- bixbyite In₂O₃, tellurium substitutional on oxygen, charge +1, spin 1/2, about C1 symmetry, nucleus: In with 6 O at 2.13 to 2.22 Å, 5.51 Å from the atom with the most spin: PBEsol on HSE06 geometries (remark: this charge is never the stable one; the isotropic part lacks core polarization) isotropic ¹¹⁵In hyperfine coupling a 100 MHz, axial ¹¹⁵In hyperfine coupling b (A∥ = a + 2b) 1.50 MHz
- InP, gallium substitutional on phosphorus, charge +3, spin 1/2, about Cs symmetry, nucleus: In with 4 P at 2.53 to 2.63 Å, 3.66 Å from the atom with the most spin, mean of 2 alike: DD-PBE0 on HSE06 geometries (remark: this charge is never the stable one; the isotropic part lacks core polarization) isotropic ¹¹⁵In hyperfine coupling a 23.2 MHz, axial ¹¹⁵In hyperfine coupling b (A∥ = a + 2b) 1.45 MHz